- SiGe2N4 [Imma]: r2SCAN0 (remark: doubtful: it includes the strain energy of another functional's geometry) formation energy referenced to the Fd-3m phases of Si3N4 and Ge3N4 -2.882 meV per atom
- Si5GeN8 [R-3m]: PBE formation energy referenced to the Fd-3m phases of Si3N4 and Ge3N4 38.76 meV per atom